Computed values

Mn₃Ge(311) surface (Pm3̄m, no. 221), 6.5 Å film; optPBE-vdW (remark: doubtful: it includes the strain energy of another functional's geometry); E_surf: 1.90 J m-2
Au2AgInSb (P3m1), (11-20) surface, 4.3 Å film; hybrid DFT (HSE06) (remark: doubtful: it includes the strain energy of another functional's geometry); E_surf: 0.47 J m-2
Sr₅Ga₂(100) surface (C2/c, no. 15), 9.0 Å film; hybrid DFT (HSE06) (remark: doubtful: it includes the strain energy of another functional's geometry); E_surf: 0.44 J m-2
VMo₄(0001) surface (R3̄m, no. 166), 8.9 Å film; r²SCAN+SOC (remark: doubtful: it includes the strain energy of another functional's geometry); E_surf: 3.30 J m-2
YNi₂Cu₄(101) surface (I4/mmm, no. 139), 7.6 Å film; DFT (r2SCAN); E_surf: 1.86 J m-2
HfZrN₂(112̄0) surface (P6₃/mmc, no. 194), 7.9 Å film; PET-OMat-S (machine-learned potential); E_surf: 2.03 J m-2
ZrNi₂Si₂(100) surface (I4/mmm, no. 139), 7.5 Å film; DFT (r2SCAN); E_surf: 2.43 J m-2
ScPdCuSn (F-43m), (110) surface, 4.5 Å film; DFT (PBEsol); E_surf: 1.32 J m-2
Ti2Ga3 (P4/m), (100) surface, 21.7 Å film; DFT (PBEsol); E_surf: 1.76 J m-2
PdGeBi(100) surface (C2/m, no. 12), 4.4 Å film; DFT (PBEsol); E_surf: 0.54 J m-2
Nb₅IrRh₄(110) surface (P4/mmm, no. 123), 4.0 Å film; r²SCAN+D3(BJ)-ATM (remark: doubtful: it includes the strain energy of another functional's geometry); E_surf: 2.81 J m-2
VTi3C3N (R3m), (11-20) surface, 7.5 Å film; PET-OMAD-S (machine-learned potential); E_surf: 3.57 J m-2
LuTeH(112̄0) surface (P6̄m2, no. 187), 5.8 Å film; r²SCAN+D3(BJ)-ATM+SOC; E_surf: 1.03 J m-2
ZrIr2Si (Cmcm), (001) surface, 3.4 Å film; vdW-DF (remark: doubtful: it includes the strain energy of another functional's geometry); E_surf: 2.99 J m-2
Hf₄AuS₈(001) surface (F4̄3m, no. 216), 10.4 Å film; hybrid DFT (HSE06) (remark: doubtful: it includes the strain energy of another functional's geometry); E_surf: 0.31 J m-2
TlFeBr3 (Pnma), (001) surface, 22.6 Å film; SevenNet-0 (machine-learned potential); E_surf: 0.06 J m-2